[the study of adsorption in the RPA (on RPBE's orbitals and structures)] Hf2CN [R-3m], (10-14) facet: RPA energy of CO bound to a single surface atom minus that at its lowest-energy other site = -0.22 eV
[the study of adsorption in the RPA (on RPBE's orbitals and structures)] Sr4Pd3Ge [Pmm2], (001) facet: RPA energy of CO bound to a single surface atom minus that at its lowest-energy other site = 0.11 eV
[the study of adsorption in the RPA (on RPBE's orbitals and structures)] ThRu2Si2 [I4/mmm], (001) surface: RPA energy of CO bound to a single surface atom minus that at its lowest-energy other site = 0.13 eV
[the study of adsorption in the RPA (on RPBE's orbitals and structures)] Pt6CuGa [Fm-3m], (111) facet: RPA energy of CO bound to a single surface atom minus that at its lowest-energy other site = -0.08 eV
[the study of adsorption in the RPA (on RPBE's orbitals and structures)] ScIr2In [P4/mmm], (111) surface: RPA energy of CO bound to a single surface atom minus that at its lowest-energy other site = -0.34 eV
[the study of adsorption in the RPA (on RPBE's orbitals and structures)] TiCrC2 [P6_3/mmc], (0001) facet: RPA energy of CO bound to a single surface atom minus that at its lowest-energy other site = 0.27 eV
[the study of adsorption in the RPA (on RPBE's orbitals and structures)] Hf2Nb2C3 [R-3m], (0001) facet, sites: 2: RPA energy of CO bound to a single surface atom minus that at its lowest-energy other site = 0.85 eV
[the study of adsorption in the RPA (on RPBE's orbitals and structures)] PdAl3 [P2_1/m], (10-1) facet: RPA energy of CO bound to a single surface atom minus that at its lowest-energy other site = -0.21 eV, E(top) − E(best other site) for H in the RPA = -0.05 eV
[the study of adsorption in the RPA (on RPBE's orbitals and structures)] Ni4AuAl3 [P4/mmm], (001) facet: RPA energy of CO bound to a single surface atom minus that at its lowest-energy other site = -0.01 eV
[the study of adsorption in the RPA (on RPBE's orbitals and structures)] BaPt2Al [Pmmn], (100) facet: RPA energy of CO bound to a single surface atom minus that at its lowest-energy other site = 0.08 eV
[the study of adsorption in the RPA (on RPBE's orbitals and structures)] ZrNbC2 [R-3m], (10-14) facet: RPA energy of CO bound to a single surface atom minus that at its lowest-energy other site = 0.01 eV
[the study of adsorption in the RPA (on RPBE's orbitals and structures)] Sc2PtSi3 [Fmmm], (111) facet: RPA energy of CO bound to a single surface atom minus that at its lowest-energy other site = -0.16 eV
[the study of adsorption in the RPA (on RPBE's orbitals and structures)] CeMgRu [C2/m], (100) facet, sites: 2: RPA energy of CO bound to a single surface atom minus that at its lowest-energy other site = 0.07 eV
[the study of adsorption in the RPA (on RPBE's orbitals and structures)] Ti6C3O2 [C2/m], (001) facet: RPA energy of CO bound to a single surface atom minus that at its lowest-energy other site = 0.22 eV
[the study of adsorption in the RPA (on RPBE's orbitals and structures)] Mo3Rh4 [Cmcm], (010) facet, sites: 2: RPA energy of CO bound to a single surface atom minus that at its lowest-energy other site = 0.01 eV
[the study of adsorption in the RPA (on RPBE's orbitals and structures)] MnP-type RhSb, (001) facet, sites: 2: RPA energy of CO bound to a single surface atom minus that at its lowest-energy other site = -0.49 eV